Computed values

cubic ScY$_3$O$_6$ in Ia$\bar{3}$, O$_{\mathrm{i}}$ center, at the allowed chemical potentials that minimize its formation energy | r2SCAN with HSE06 band edges | formation energy for E$_F$ in the middle of the band gap: 0.27 eV